## Pt-Co compound Pt7Co4 [P-1, No. 2]
PBEsol results
spin polarization ratio near the Fermi energy: -43.26 %
maximum site-projected spin moment: 1.905 μB

## cadmium beryllium selenide Cd3BeSe4 [R3m, No. 160]
HSE06 results
effective mass of electrons: 0.14 m_0

## Ti-Au compound TiAu4 [I4/m, No. 87], (001) in-plane biaxial strain of -1%
r2SCAN results
calculated energy band gap: 0.00 eV

## Fe-Ru-Au compound Fe2Ru9Au [P4/mmm, No. 123]
PBEsol results
formation energy: 0.21 eV per atom

## MoSnS2Se2 [R3m], at 3 GPa
MS-B86bl results
calculated energy band gap: 0.00 eV

## cobalt gallium boride Co21Ga2B6 [Fm-3m, No. 225], at 2 GPa
r2SCAN results
net spin moment: 0.88 μB per atom

## In3Al2N2Sb3 [R3m, No. 160]
MACE-MPA-0 (machine-learned potential) results
remark: without LO-TO splitting
highest phonon wavenumber at q = 0 (without LO–TO splitting): 687 1/cm

## YLuCd2P2O2 [P2/m, No. 10]
r2SCAN results
effective mass of electrons: 0.33 m_0